Calculated properties

## Nb₈V₂Mo in C2/m, monoclinic, (100)-oriented surface, 15.1 Å film
HSEsol results
theoretical band gap: 0.00 eV

## Mg₂AuIn in P4/mmm, tetragonal, neutral vacant Mg site, 32-atom cell, from the pure elements
SOGGA results
remark: doubtful: it includes the strain energy of another functional's geometry
defect formation energy: 1.38 eV

## Mn4SnO8 in C2/m, neutral O vacancy (site 3 of 3), 26-atom cell
DFT-r2SCAN results
remark: not the ground state
mean radial shift ⟨Δr⟩ of the defect's first neighbours (negative if inward): 0.013 Å
maximum host-atom displacement: 0.398 Å

## Zr3TiCo4Ni4Zn4 in I-42m
DFT-r2SCAN results
remark: doubtful: the cell and its end members may not have kept one structure
formation energy referenced to the I-4m2 phases of TiCoNiZn and ZrCoNiZn: 0.856 meV atom⁻¹

## AuAg₂Sn in I-4m2, tetragonal, Cd-on-Au substitution, 1 in 8
r²SCAN+SOC results
average DOS within approximately ±0.4 eV of the Fermi level: 0.286 states/eV per atom

## SiTe₂ (silicon ditelluride) in P2₁/c, monoclinic, ultrathin sheet, 1 layer
HSE03 results
electron affinity (EA): 3.45 eV

## Al₂SnTe in I-42d, tetragonal
DFT-HSE06 results
theoretical band gap: 1.68 eV

## Pd₉AgZn₂ in P4/mmm, tetragonal
DFT-r2SCAN results
average DOS within approximately ±0.4 eV of the Fermi level: 0.820 states/eV per atom